Simulation summary

molybdenum disilicide (MoSi$_2$) (space group I4/mmm, No. 139), randomly placed Mo atoms on Si sites, 12.2 per 100 lattice sites, or 18% of the Si sites, begun with parallel moments
functional: PBEsol
remark: a cell changed shape, which a film might not allow; relaxed without spin
typical nearest-neighbor distance d(Mo–Mo): 2.66 Å
typical separation of Mo from its nearest Si neighbour: 2.55 Å
typical nearest-neighbor distance d(Si–Si): 2.61 Å